At the DFT-HSE06 level, a Ti substitutional (TiC) in cubic diamond (C) (charge +1, spin 1/2, about C1 symmetry, nucleus: C with 4 C at 1.53 to 1.55 Å, 3.63 Å from the atom with the most spin) shows an isotropic ¹³C hyperfine coupling constant of 6.23 MHz, a ¹³C anisotropic hyperfine parameter b (A∥ = a + 2b) of 2.50 MHz, a N↑ − N↓ in the atom's Voronoi cell of 0.016 electrons, an atomic s spin population ρ_s (PAW sphere) of 0.001 electrons and a p-orbital spin population in the atom's PAW sphere of 0.011 electrons.
At the DFT-HSE06 level, Zn on Si's site in 3C-SiC (F-43m) (3C polytype, charge 0, spin 1, about C3v symmetry, nucleus: C with 4 Si at 1.88 to 1.89 Å, 2.95 Å from the atom with the most spin, mean of 3 alike) shows an isotropic ¹³C hyperfine coupling constant of 3.15 MHz, a ¹³C anisotropic hyperfine parameter b (A∥ = a + 2b) of 1.75 MHz, a N↑ − N↓ in the atom's Voronoi cell of 0.029 electrons, an atomic s spin population ρ_s (PAW sphere) of 0.002 electrons and a p-orbital spin population in the atom's PAW sphere of 0.018 electrons.